We ran transition-state theory on PBEsol with r²SCAN+rVV10's prefactor on a single Ru adatom on Rh(100) (remark: the same calculation in r2SCAN+rVV10 missed its lab check on barriers; functionals disagree on its spin) and found that its Γ_hop per path in the easiest direction at 25 °C is 7.6e-07 s⁻¹, its Γ_hop per path in the easiest direction at 100 °C is 0.0040 s⁻¹, its Γ_hop per path in the easiest direction at 250 °C is 71 s⁻¹ and its Γ_hop per path in the easiest direction at 400 °C is 16000 s⁻¹.
We ran transition-state theory on RPBE with r²SCAN+rVV10's prefactor on an isolated Mo adatom on one pseudomorphic Mo layer grown on W(110) (remark: not checked against measurements; the added element's arrangement is assumed) and found that its Γ_hop per path in the easiest direction at 25 °C is 140 s⁻¹, its Γ_hop per path in the easiest direction at 100 °C is 15000 s⁻¹, its Γ_hop per path in the easiest direction at 250 °C is 3.2e+06 s⁻¹ and its Γ_hop per path in the easiest direction at 400 °C is 6.2e+07 s⁻¹.
We ran transition-state theory on RPBE on a single Ni atom adsorbed on Co(0001) (remark: the same calculation in r2SCAN+rVV10 missed its lab check on barriers; only a scale, as the barrier is under 3 kT) and found that its Γ_hop per path in the easiest direction at 400 °C is 2.3e+11 s⁻¹.
We ran transition-state theory on RPBE with r²SCAN+rVV10's prefactor on a single Cu adatom on Cu(111) under 3% of biaxial compression (remark: not checked against measurements; only a scale, as the barrier is under 3 kT) and found that its Γ_hop per path in the easiest direction at 25 °C is 4.4e+11 s⁻¹, its Γ_hop per path in the easiest direction at 100 °C is 5.9e+11 s⁻¹, its Γ_hop per path in the easiest direction at 250 °C is 8.3e+11 s⁻¹ and its Γ_hop per path in the easiest direction at 400 °C is 1e+12 s⁻¹.
We ran transition-state theory on PBEsol on an Mo adatom on Mo(100) (remark: the same calculation in r2SCAN+rVV10 missed its lab check on barriers; probably depends on the cell's size) and found that its Γ_hop per path in the easiest direction at 25 °C is 6.9e-22 s⁻¹, its Γ_hop per path in the easiest direction at 100 °C is 4e-15 s⁻¹, its Γ_hop per path in the easiest direction at 250 °C is 2.1e-07 s⁻¹ and its Γ_hop per path in the easiest direction at 400 °C is 0.0039 s⁻¹.
When a single Ag atom adsorbed on Al(111) is calculated with transition-state theory on RPBE with r²SCAN+rVV10's prefactor (remark: the same calculation in r2SCAN+rVV10 missed its lab check on barriers; only a scale, as the barrier is under 3 kT), the Γ_hop per path in the easiest direction at 25 °C is 7.6e+10 s⁻¹, the Γ_hop per path in the easiest direction at 100 °C is 1.4e+11 s⁻¹, the Γ_hop per path in the easiest direction at 250 °C is 2.7e+11 s⁻¹ and the Γ_hop per path in the easiest direction at 400 °C is 3.9e+11 s⁻¹.
We ran transition-state theory on PBEsol with r²SCAN+rVV10's prefactor on a single Si atom adsorbed on Ru(0001) (remark: the same calculation in r2SCAN+rVV10 missed its lab check on barriers) and found that its Γ_hop per path in the easiest direction at 25 °C is 9.3e+06 s⁻¹, its Γ_hop per path in the easiest direction at 100 °C is 1.4e+08 s⁻¹, its Γ_hop per path in the easiest direction at 250 °C is 2.8e+09 s⁻¹ and its Γ_hop per path in the easiest direction at 400 °C is 1.5e+10 s⁻¹.
When a single H adatom on the adsorbate-free Ti-terminated TiN(111) face is calculated with transition-state theory on r²SCAN+rVV10 with rev-vdW-DF2's prefactor (remark: this method missed its lab check on barriers; the program warned about an electronic state; the slab's magnetism may be an artefact), the Γ_hop per path in the easiest direction at 25 °C is 7e+06 s⁻¹, the Γ_hop per path in the easiest direction at 100 °C is 1.3e+08 s⁻¹, the Γ_hop per path in the easiest direction at 250 °C is 4e+09 s⁻¹ and the Γ_hop per path in the easiest direction at 400 °C is 2.7e+10 s⁻¹.
When isolated Mo_ad on Ir(111) (biaxial tension, ε = 1.5%) is calculated with transition-state theory on PBEsol with r²SCAN+rVV10's prefactor (remark: not checked against measurements), the Γ_hop per path in the easiest direction at 25 °C is 120 s⁻¹, the Γ_hop per path in the easiest direction at 100 °C is 15000 s⁻¹, the Γ_hop per path in the easiest direction at 250 °C is 3.9e+06 s⁻¹ and the Γ_hop per path in the easiest direction at 400 °C is 8.3e+07 s⁻¹.
When an adsorbed Cu monomer on graphene is calculated with transition-state theory on r²SCAN+rVV10 (remark: this method missed its lab check on barriers; only a scale, as the barrier is under 3 kT), the Γ_hop per path in the easiest direction at 25 °C is 7.9e+11 s⁻¹, the Γ_hop per path in the easiest direction at 100 °C is 8.2e+11 s⁻¹, the Γ_hop per path in the easiest direction at 250 °C is 8.5e+11 s⁻¹ and the Γ_hop per path in the easiest direction at 400 °C is 8.6e+11 s⁻¹.
We ran transition-state theory on PBEsol with r²SCAN+rVV10's prefactor on a single Ru adatom on Ta(110) with 0.25 ML Si substituted into the top layer (remark: not checked against measurements; the added element's arrangement is assumed) and found that its Γ_hop per path in the easiest direction at 25 °C is 7.2e-14 s⁻¹, its Γ_hop per path in the easiest direction at 100 °C is 1.1e-08 s⁻¹, its Γ_hop per path in the easiest direction at 250 °C is 0.0086 s⁻¹ and its Γ_hop per path in the easiest direction at 400 °C is 16 s⁻¹.
When a single Ru adatom on Ti(0001) is calculated with transition-state theory on RPBE with PBEsol's prefactor (remark: the same calculation in r2SCAN+rVV10 missed its lab check on barriers), the Γ_hop per path in the easiest direction at 25 °C is 8.6e+07 s⁻¹, the Γ_hop per path in the easiest direction at 100 °C is 6.7e+08 s⁻¹, the Γ_hop per path in the easiest direction at 250 °C is 7e+09 s⁻¹ and the Γ_hop per path in the easiest direction at 400 °C is 2.6e+10 s⁻¹.